We ran r2SCAN on a Ga atom (neighbours O at 1.80, 1.82, 1.90 and 1.99 Å; nearest metal Ga at 2.97 Å; 2.1 Å from the defect) at an O vacancy (charge +2; the missing O was bonded to 1 In and 2 Ga; nearest metals Ga at 2.1 Å, Ga at 2.2 Å, In at 2.9 Å, In at 3.3 Å and Ga at 3.4 Å) in indium gallium oxide (amorphous, 1 In per 2 Ga) (remark: such values missed their lab check; a learned potential made the glass; the sign means little, as η is near 1) and found that its NQCC C_Q for Ga-71 is -29.1 MHz and its quadrupolar asymmetry parameter ηQ is 0.89.

We ran r²SCAN+rVV10//rev-vdW-DF2 on the breakdown of the cyclopentadienyl complex Al(CH3CH(CH2)CH3)2(Cp) into Al(CH3CH(CH2)CH3)(Cp) and CH3CH(CH2)CH3 (all adsorbed) on the aluminum/ruthenium-terminated (110) face of RuAl (remark: the same calculation in rev-vdW-DF2 missed its lab check; the barrier may be too low, as DFT didn't follow the whole path; the slab's lower magnetic state isn't used) and found that its transition-state energy referenced to the vapour-phase reactant is -3.16 eV.

When HCOO adsorbed on the Rh(211) surface precovered with 5.6 × 10^14 Cl atoms/cm² (1.07 nm² cell) is calculated with RPBE//rev-vdW-DF2 (remark: the same calculation in rev-vdW-DF2 missed its lab check on clean surfaces), the E_f [H2O(g)/CH4(g)/H2(g) reference] is 2.83 eV and the coverage-induced change in adsorption energy from the clean surface (positive if weaker) is 1.40 eV.

We ran r2SCAN on an amorphous multicomponent oxide with In, Ga and Zn cations in a mole ratio of 2:1:1 (defect-free) (remark: such values missed their lab check; a learned potential made the glass) and found that its average absolute oxygen-17 quadrupole coupling constant C_Q (mean of 8 quenched samples) is 3.50 MHz, its mean ¹⁷O QCC magnitude (C_Q, lowest of 8 quenched configurations) is 3.18 MHz, its maximum over 8 quenched structures of the average absolute quadrupolar coupling C_Q for ¹⁷O is 3.79 MHz, its 1σ inter-sample scatter of the mean ¹⁷O NQCC magnitude, C_Q, over 8 quenched models is 0.21 MHz, its average absolute ⁶⁷Zn quadrupole coupling constant C_Q over 8 quenched models is 22.6 MHz and its lowest average absolute ⁶⁷Zn quadrupole coupling constant C_Q of 8 quenched models is 20.0 MHz.

When an O atom (bonded to 3 Ga at 1.81 to 1.91 Å) in amorphous multicomponent oxide with In, Ga and Zn cations in a mole ratio of 1:4:1 (defect-free, quenched sample 8) is calculated with HSE06 on r²SCAN geometries (remark: such values missed their lab check; a learned potential made the glass), the ¹⁷O quadrupolar coupling constant C_Q is 5.36 MHz.

When Pmc21 MgZnO2 doped with 2.6×10^21 cm^-3 Zr on Zn sites (12.5% substitution) (ordered alloy, periodic array of neutral dopants, at the undoped r2SCAN lattice, no spin-orbit coupling) is calculated with TASK on r²SCAN geometries (remark: not checked against measurements; the host is distorted throughout the cell; the conduction band edge is ill-defined), the doping-induced shift of the lowest level of the split conduction band edge is -2.210 eV, the spectral weight of the lowest level formed by splitting of the conduction band edge Ec is 25 %, the energy of the second-lowest split conduction-band-edge level in the doped crystal relative to the undoped edge is 1.156 eV, the CB-edge spectral weight in the 2nd-lowest split level is 48 %, the shift of the third-lowest component of the split CBM relative to the undoped CBM is 2.163 eV and the weight of the third-lowest level split from the CBM is 8 %.

We ran HSE06 on r²SCAN geometries on a Zn atom (bonded to 4 O; 3.93 Å from the defect) at an O vacancy holding one H (charge +1; as H on metal; the missing O was bonded to 4 Zn; nearest metals Zn at 1.9 Å, Zn at 2.0 Å, Zn at 2.0 Å, Zn at 3.0 Å and Zn at 3.5 Å) in indium zinc oxide (amorphous, 1 In per 3 Zn) (remark: such values missed their lab check; a learned potential made the glass; the sign means little, as η is near 1) and found that its ⁶⁷Zn quadrupole coupling C_Q (eQV_zz/h) is -23.0 MHz.

We ran DD-PBE0 on HSE06 geometries on an Au_i center in 4H-silicon carbide [P6_3mc] (4H polytype, charge 0, spin 1/2, about C1 symmetry, nucleus: C with 4 Si at 1.88 to 1.91 Å, 2.78 Å from the atom with the most spin) (remark: this charge is never the stable one) and found that its isotropic ¹³C hyperfine coupling constant is 17.4 MHz, its axial component b of the carbon-13 hyperfine tensor (A∥ = a + 2b) is 2.92 MHz and its N↑ − N↓ in the atom's Voronoi cell is 0.036 electrons.

When the reaction TiCp2* → Ti(Cp)* + (Cp)* on Si/Ti-terminated C54-TiSi2(131) (axes a < b < c) is calculated with harmonic transition-state theory on optB88-vdW//rev-vdW-DF2 (remark: the same calculation in rev-vdW-DF2 missed its lab check on barriers), the base-10 logarithm of the per-site reverse rate constant in s⁻¹ at 300 °C and unit coverages is 4.5.

When an ordered monolayer of the carboxylic acid C8H8O2 (R-COOH → RCOO* + ½ H2, R = benzyl) on clean Al(111) single-crystal surface (4.15 molecules per nm², 2 per cell) is calculated with optB88-vdW on rev-vdW-DF2 geometries (remark: this kind of calculation missed its lab check; such changes were mostly too negative; noisy by about 0.05 eV; a thicker slab binds a little more weakly), the work-function modification Δϕ due to the coating is -1.20 eV.

We ran optB88-vdW//rev-vdW-DF2 on SiH2CH3 on NiSi(111), Ni/Si-terminated, precovered with EtCp at 1.9 nm⁻² (1.54 nm² cell) (remark: the same calculation in rev-vdW-DF2 missed its lab check on clean surfaces; the clean surface's cell may differ in width) and found that its coverage-induced change in adsorption energy from the clean surface (positive if weaker) is -0.03 eV.

We ran HSE06 on an N atom (bonded to 4 Ga at 1.94 to 1.96 Å; 3.2 Å from the defect's centre; 4.2 Å into the GaN from the interface at the Ga face (0001) of GaN) at an N vacancy (charge 0; spin moment 1 μB; 4.2 Å into the GaN from the interface at the Ga face (0001) of GaN) in a stack of Al0.25Ga0.75N coherently grown on (0001)-oriented GaN (remark: one small model of the interface; the alloy is an ordered stand-in) and found that its ground-state intrinsic atomic orbital (IAO) charge on the nitrogen atom is -0.85 e.

When the etch step COF2(g) → COF (on 1 As) + F (on 1 In) (COF2 breaking its C-F bond) on bare In0.5Ga0.5As(110) (1.46 nm² cell) is calculated with r²SCAN+rVV10 (remark: the alloy is an ordered stand-in; the saddle covers only a later part of the step; charges from the smooth valence density), the net charge of the gas-derived atoms at the transition state from Bader analysis is -0.97 e.

We ran r²SCAN ΔSCF on a Ga atom (with a share of the trapped electrons; neighbours O at 1.85, 1.93 and 2.05 Å; nearest metal Zn at 2.54 Å; 1.77 Å from the defect) at an O vacancy holding one H (charge -1; as H on metal; the missing O was bonded to 2 Ga and 2 Zn; nearest metals Ga at 1.8 Å, Zn at 2.1 Å, Zn at 2.1 Å, Ga at 2.4 Å and Ga at 3.3 Å) in gallium zinc oxide (amorphous, 2 Ga per 1 Zn) (remark: not checked against measurements; a learned potential made the glass; metals trap two of the electrons; includes a lasting rearrangement of the glass; without the cell's charged background, about 0.2 eV higher per unit of positive charge) and found that its ΔBE(Ga 2p) relative to the Ga mean in the defect-free film is -0.74 eV.

When an O atom (in CH3O3S; bonded to S; one of 2 alike) of reacted MeSO3H (split into CH3O3S (on Si) and H (on O)) on dried amorphous SiO2, with strained, exposed Si and 1.4 free OH per nm² (coverage 0.69 per nm²) is calculated with PBEsol ΔSCF on r²SCAN+rVV10 geometries (remark: not checked against measurements; one small patch, and a learned potential made the glass; the surface is metastable, as it has a lower form; other products may be lower), the O 1s XPS chemical shift from O bound to S in gas-phase methanesulfonic acid (MSA) is -0.19 eV.

We ran DD-PBE0 on H_i in a-In-W-Zn-O (In:W:Zn = 3:1:2) (mean over sites) (remark: a learned potential made the glass; not checked against measurements) and found that its minimum activation energy for a single proton jump to another O, charge state +1 is 0.74 eV and its ΔE‡ of the lowest-barrier hop from H on metal to hydroxyl, defect charge -1 is 1.00 eV.

We ran RPBE ΔSCF on r²SCAN+rVV10 geometries on a C atom (in C8H13Pt; bonded to 3 H and C) of the adsorbed product of the step Pt(MeCp)Me3 → Pt(MeCp)Me2* + Me* on bare Cu(111) (coverage 1.14 per nm²) (remark: its lab check passed, but had no case like this; the product may have lower forms; the hole is probably overscreened in this small cell; a charge-transfer final state, so the main line may lie higher) and found that its binding energy of the C 1s photoemission line (zero at the Fermi level, calibrated using one measured line) is 285.61 eV.

When La on Hf's site next to P on Si's site in HfSiO4 [I41/amd] (charge 0, C2v symmetry) is calculated with RPBE at r²SCAN's lattice, the average distance between the defect P atom and 4 neighboring O atoms is 1.543 Å.

We ran r²SCAN+rVV10 on the band of the antisymmetric Sn-C stretch of CH3 bonded to Sn (one mode per cell) at the reacting site after the step O-SnMe3* + H2O → O-SnMe2(OH)* + CH4 (earlier: SnMe4 binds at O-H and loses Me as CH4) on amorphous InGaZnO4 with 6.9 OH per nm² (1.2 nm² cell) (remark: such values missed their lab check in r2SCAN+rVV10; one small patch, and a learned potential made the glass; the product may have lower forms) and found that its harmonic vibrational frequency is 551 cm⁻¹ and its harmonic wavenumber ν̃ of the deuterated analogue (D instead of H) is 506 cm⁻¹.

When the gas-phase dissociation B(CH2tBu)Cl2 → B(CH2tBu)Cl + Cl is calculated with CCSD(T)//ωB97X-D3(BJ) (remark: not checked against measurements), the bond dissociation energy (BDE) at 0 K is 5.11 eV.

When the gas-phase ion-pair formation e⁻ + NbF5(NMe3) → NbF4(NMe3)⁺ + F⁻ + e⁻ is calculated with r²SCAN-D4//ωB97X-D3(BJ) (remark: not checked against measurements), the thermochemical onset at 0 K is 8.92 eV.

When aqueous-phase rupture of the Ge–Si linkage in GeH(OH)2-SiH3, a cluster mimicking SiGe, by HF2⁻ in the presence of NH4⁺ (3 further explicit waters, etchant at 1 mol/L, its parts already together, associative path) is calculated with ωB97M-V/C-PCM//B3LYP-D4 (remark: this method missed its lab check; no saddle was found, so a constrained structure stands in for it), the activation free energy from the separated reactants to the first transition state (Ge–F bond formation) at 25 °C is 53.1 kJ mol⁻¹.

We ran harmonic transition-state theory on optB88-vdW//rev-vdW-DF2 on the elementary step Al(C2H5)3* ⟶ Al(C2H5)2* + C2H5* on Al3Ti(110) (Al termination) precovered with 2.9 N(CH3)2/nm² (1.4 nm² cell) (remark: the same calculation in rev-vdW-DF2 missed its lab check on clean surfaces' barriers; any barrier to entering the layer is left out; may be too fast, as any rise to the separated fragments isn't counted) and found that its log₁₀ of the reaction probability per gas-surface collision at 300 °C, without blocking by the layer is -4.0.

When a P_Cd center in cadmium telluride is calculated with r²SCAN+rVV10 with HSE06 band edges (remark: a further charge may be stable), the most positive thermodynamically stable charge state is 1 e and the lowest thermodynamically stable charge state is 0.00 e.

When the reaction Ni(dmap)2* → Ni(dmap)* + dmap* on Al/Ni-terminated NiAl(110) precovered with 11.0 H per nm² (1.64 nm² cell, dmap: 1-dimethylamino-2-propoxide) is calculated with rev-vdW-DF2 (remark: the barrier may be far too high, as the path may not begin at the reactant's lowest pose; the saddle has no imaginary mode on a rigid slab; the surface itself rearranges; a lower path may have been missed; DFT didn't follow the whole path), the Ni-O bond length in the transition state (breaking bond) is 2.23 Å, the Bader charge on the adsorbate in the transition state (net) is -1.04 e and the zero-point energy correction to the forward activation energy is -0.04 eV.

We ran PBE0-D3(BJ)/SMD//B3LYP-D4 with no outer waters on WO(OH)3(H2O)2 + C2H5NO2 = WO(C2H4NO2)(OH)2(H2O) + 2 H2O (aqueous) (ligand, in any protonation state: glycinate) (remark: not checked against measurements, and ωB97M-V/SMD's mean absolute error on binding constants is 9.3 log units) and found that its log_10 K (25 °C) is 6.4.

When the etch step COF2(g) → COF (on 1 Al and 1 O) + F (on 1 Al), with the surface's Al-Al, Al-O and Al-O parted (COF2 breaking its C-F bond) on bare α-Al2O3(0001) (1.37 nm² cell) is calculated with r²SCAN+rVV10, the dipole change Δμ per cell along the outward surface normal (adsorbed-product state minus starting surface) is -0.42 e Å.

We ran optB88-vdW//rev-vdW-DF2 on the step HCl* → Cl* + H* on the Si-terminated NbSi2(10-12) surface with a Cl precoverage of 9.1 nm⁻² (1.53 nm² cell) (remark: the same calculation in rev-vdW-DF2 missed its lab check on clean surfaces' barriers; the surface itself rearranges; the layer rearranges into a lower form than its reference; the layer has a lower arrangement that the search missed; counts from the reactant's rearranged layer; the search may have missed a lower arrangement of the layer; may include a further rebuilding of the surface) and found that its Ea from the adsorbed reactant is 0.93 eV.

When an In atom (with a share of the trapped electrons; neighbours O at 2.16, 2.16, 2.26, 2.37 and 2.58 Å; nearest metal In at 2.86 Å; 3.84 Å from the defect) at interstitial H (charge -1; as a hydroxyl; nearest metals In at 2.4 Å, In at 2.5 Å, In at 2.7 Å, In at 2.9 Å and In at 2.9 Å) in am-In2O3 is calculated with HSE06 on r²SCAN geometries (remark: such values missed their lab check, which had only other elements; a learned potential made the glass; it may ionize in a larger cell; metals trap two of the electrons, and in HSE06 such forms are almost never as stable as charge +1; includes a lasting rearrangement of the glass), the C_Q (e²qQ/h) of ¹¹⁵In is 237 MHz and the quadrupolar asymmetry parameter ηQ is 0.21.

When the fourth transition state in the aqueous cleavage of the Ge-O bond of Ge(OH)3-OSiH3 (a cluster model of SiGe's oxide) by oxalic acid (3 further explicit waters, etchant at 1 mol/L, associative path; at this point: H transfer) is calculated with ωB97M-V/SMD//B3LYP-D4, the Ge-O Wiberg bond order (bond to the leaving group) is 0.64, the IAO partial charge of the central Ge is 1.71 e and the leaving-oxygen IAO charge is -1.00 e.

We ran PBEsol ΔSCF on r²SCAN+rVV10 geometries on a Si atom (bonded to N and 3 C) of intact adsorbed SiMe3(NMe2) on clean InP(110) slab (coverage 0.68 per nm²) (remark: its lab check passed, but had no case like this) and found that its binding energy Eb of the silicon 2p3/2 level with respect to the vacuum level of the surface without adsorbates (calibrated to one measured line) is 106.03 eV.

We ran r²SCAN ΔSCF on HSE06 geometries on a Si atom (bonded to 1 O at 1.62 Å and 3 N at 1.73 to 1.79 Å; bonded to the added O; 3.1 Å into the amorphous Si3N4 from the interface) at interstitial O (charge 0; 2.9 Å into the amorphous Si3N4 from the interface) in a stack of SiO2 on Si3N4 (remark: atoms' shifts narrowly missed their lab check; one small model of the interface; atoms move off their sites; the frozen core made Si's shifts 12% too large in test molecules) and found that its silicon 2p binding energy minus its average over the interior of the amorphous Si3N4 lacking the defect is 0.67 eV.